First-principles data

[PET-OMat-S+D3(BJ) (machine-learned potential)] Al3 Co3 Li3 Nb1 Ta2 (space group Imm2): shear modulus (Hill average) = 103.0 GPa, Young's modulus (Hill average) = 254.2 GPa, highest zone-centre vibration of the computed cell = 520.8 cm⁻¹, energy of mixing from LiTaCoAl and LiNbCoAl in the F-43m structure = -0.398 meV/atom, Poisson's ratio (Hill average) = 0.234, longitudinal speed of sound in a polycrystal = 6.091 km/s
[MACE-MPA-0 (machine-learned potential)] Fe1 Ga6 Ni1 (space group Pmn2₁): shear modulus (Hill average) = 45.71 GPa, Young's modulus (Hill average) = 116.7 GPa, highest zone-centre vibration of the computed cell = 297.0 cm⁻¹, energy of mixing from NiGa3 and FeGa3 in the P42/mnm structure = -7.697 meV/atom, Poisson's ratio (Hill average) = 0.277, longitudinal speed of sound in a polycrystal = 4.639 km/s
[DFT-PBEsol] Co1 Cr2 Ga1 O6 (space group R3): shear modulus (Hill average) = 106.5 GPa, Young's modulus (Hill average) = 278.4 GPa, elastic constant C11 = 384.9 GPa, elastic constant C12 = 178.0 GPa
[DFT-PBEsol] O3 W1 (space group P4/nmm): shear modulus (Hill average) = 99.97 GPa, Young's modulus (Hill average) = 254.6 GPa, elastic constant C11 = 351.4 GPa, elastic constant C12 = 207.5 GPa, elastic constant C13 = 100.1 GPa, elastic constant C33 = 239.7 GPa
[PET-OMAD-S (machine-learned potential)] Cd1 Cu2 Pt4 Sc8 Zn1 (space group P2/m): shear modulus (Hill average) = 46.32 GPa, Young's modulus (Hill average) = 122.9 GPa, highest zone-centre vibration of the computed cell = 278.1 cm⁻¹, energy of mixing from Sc4Pt2CuZn and Sc4Pt2CuCd in the R-3m structure = 0.602 meV/atom, Poisson's ratio (Hill average) = 0.327, longitudinal speed of sound in a polycrystal = 4.579 km/s
[SevenNet-l3i5 (machine-learned potential)] Li2 Si1 Zn1 (space group F4̄3m): shear modulus (Hill average) = 21.75 GPa, Young's modulus (Hill average) = 57.74 GPa, elastic constant C11 = 68.87 GPa, elastic constant C12 = 49.28 GPa, elastic constant C44 = 36.79 GPa, Poisson's ratio (Hill average) = 0.328
[r²SCAN+rVV10] GaN (space group P-6m2): shear modulus (Hill average) = 49.93 GPa, Young's modulus (Hill average) = 129.0 GPa, elastic constant C11 = 433.0 GPa, elastic constant C12 = 246.3 GPa, elastic constant C13 = 26.81 GPa, elastic constant C33 = 40.11 GPa [experimental value: GaN (P63mc): shear modulus = 118 GPa, Young's modulus = 295 GPa (nanoindentation)]
[PET-OMAD-S (machine-learned potential)] Ca6Cu6AsP3Sb2 (space group P-6): shear modulus (Hill average) = 46.90 GPa, Young's modulus (Hill average) = 116.1 GPa, highest zone-centre vibration of the computed cell = 310.5 cm⁻¹, energy of mixing from Ca3Cu3As2Sb and Ca3Cu3P2Sb in the P-62m structure = 0.001 meV/atom, Poisson's ratio (Hill average) = 0.237, longitudinal speed of sound in a polycrystal = 5.128 km/s
[SevenNet-l3i5 (machine-learned potential)] Au1 Si2 Sr1 Zn1 (space group I4̄m2): shear modulus (Hill average) = 22.94 GPa, Young's modulus (Hill average) = 62.40 GPa, elastic constant C11 = 106.0 GPa, elastic constant C12 = 42.62 GPa, elastic constant C13 = 66.20 GPa, elastic constant C33 = 117.6 GPa
[DFT-PBEsol] As8 Sc3 Y5 (space group R3̄m): shear modulus (Hill average) = 53.43 GPa, Young's modulus (Hill average) = 132.8 GPa, elastic constant C11 = 153.3 GPa, elastic constant C12 = 44.14 GPa, elastic constant C13 = 60.41 GPa, elastic constant C33 = 136.3 GPa
[PET-MAD-S 1.6 (machine-learned potential)] MgPt2AlGa (space group Fmm2): shear modulus (Hill average) = 34.90 GPa, Young's modulus (Hill average) = 95.11 GPa, highest zone-centre vibration of the computed cell = 382.6 cm⁻¹, energy of mixing from MgPt2Ga2 and MgPt2Al2 in the Pmmn structure = -1.467 meV/atom, Poisson's ratio (Hill average) = 0.363, longitudinal speed of sound in a polycrystal = 3.995 km/s
[DFT-PBEsol] InNbO4 (space group P2/c): shear modulus (Hill average) = 64.87 GPa, Young's modulus (Hill average) = 173.2 GPa, Poisson's ratio (Hill average) = 0.335, longitudinal speed of sound in a polycrystal = 6.468 km/s, transverse speed of sound in a polycrystal = 3.225 km/s, elastic Debye temperature = 469.8 K
[PET-OMat-S (machine-learned potential)] Bi4 Mg4 Pd5 (space group R3m): shear modulus (Hill average) = 19.53 GPa, Young's modulus (Hill average) = 53.82 GPa, elastic constant C11 = 103.2 GPa, elastic constant C12 = 66.28 GPa, elastic constant C13 = 54.61 GPa, elastic constant C33 = 105.1 GPa
[DFT-PBEsol] Cu1 H1 Li1 P1 S4 (space group P1): shear modulus (Hill average) = 15.91 GPa, Young's modulus (Hill average) = 40.93 GPa, highest zone-centre vibration of the computed cell = 1818 cm⁻¹, Poisson's ratio (Hill average) = 0.286, longitudinal speed of sound in a polycrystal = 4.369 km/s, transverse speed of sound in a polycrystal = 2.393 km/s
[SevenNet-0 (machine-learned potential)] Ag3 F2 Se1 (space group Immm) (remark: doubtful: it relaxed to a cell whose proportions differ from the given one's by over 8%): shear modulus (Hill average) = 6.77 GPa, Young's modulus (Hill average) = 19.45 GPa, Poisson's ratio (Hill average) = 0.436, longitudinal speed of sound in a polycrystal = 2.909 km/s, transverse speed of sound in a polycrystal = 0.981 km/s, elastic Debye temperature = 128.4 K
[DFT-PBEsol] Pb2 Se3 Tl2 (space group C2/m): shear modulus (Hill average) = 13.48 GPa, Young's modulus (Hill average) = 34.37 GPa, Poisson's ratio (Hill average) = 0.275, longitudinal speed of sound in a polycrystal = 2.263 km/s, transverse speed of sound in a polycrystal = 1.261 km/s
[PET-OMAD-S (machine-learned potential)] Pt1 Sc1 Y1 (space group P6̄2m): shear modulus (Hill average) = 29.37 GPa, Young's modulus (Hill average) = 79.60 GPa, elastic constant C11 = 131.8 GPa, elastic constant C12 = 83.87 GPa, elastic constant C13 = 66.67 GPa, elastic constant C33 = 127.7 GPa
[MACE-MPA-0 (machine-learned potential)] Ir3 Pt1 Rh3 (space group R3̄): shear modulus (Hill average) = 167.3 GPa, Young's modulus (Hill average) = 430.6 GPa, elastic constant C11 = 576.6 GPa, elastic constant C12 = 225.7 GPa, elastic constant C13 = 205.8 GPa, elastic constant C33 = 603.2 GPa
[MACE-MPA-0 (machine-learned potential)] Ag3 Si1 Te4 (space group I4̄2m): shear modulus (Hill average) = 9.24 GPa, Young's modulus (Hill average) = 25.39 GPa, elastic constant C11 = 40.24 GPa, elastic constant C12 = 29.30 GPa, elastic constant C13 = 30.27 GPa, elastic constant C33 = 41.82 GPa
[DFT-PBEsol] Cs2SrMgBr6 (space group Fm-3m): shear modulus (Hill average) = 11.08 GPa, Young's modulus (Hill average) = 28.69 GPa, elastic constant C11 = 47.65 GPa, elastic constant C12 = 11.06 GPa
[MEAM (force field)] Mo2 Pd3 (space group I4/mmm) (remark: doubtful: it relaxed to a cell whose proportions differ from the given one's by over 8%): shear modulus (Hill average) = 62.29 GPa, Young's modulus (Hill average) = 171.6 GPa, elastic constant C11 = 304.7 GPa, elastic constant C12 = 182.1 GPa, elastic constant C13 = 211.4 GPa, elastic constant C33 = 275.5 GPa
[SevenNet-l3i5 (machine-learned potential)] GaB2P3 (space group Imm2): shear modulus (Hill average) = 72.54 GPa, Young's modulus (Hill average) = 189.0 GPa, Poisson's ratio (Hill average) = 0.303, Vickers hardness (empirical estimate) = 10.95 GPa, longitudinal speed of sound in a polycrystal = 8.321 km/s, transverse speed of sound in a polycrystal = 4.427 km/s
[SevenNet-0 (machine-learned potential)] Na3SbO4 (space group P4122): shear modulus (Hill average) = 40.83 GPa, Young's modulus (Hill average) = 101.5 GPa, elastic constant C11 = 132.1 GPa, elastic constant C12 = 20.23 GPa, elastic constant C13 = 43.12 GPa, elastic constant C33 = 115.4 GPa
[PET-OMat-S (machine-learned potential)] Cu3 Pt3 Ti2 (space group R32): shear modulus (Hill average) = 52.22 GPa, Young's modulus (Hill average) = 141.5 GPa, elastic constant C11 = 220.6 GPa, elastic constant C12 = 98.84 GPa, elastic constant C13 = 148.7 GPa, elastic constant C33 = 259.4 GPa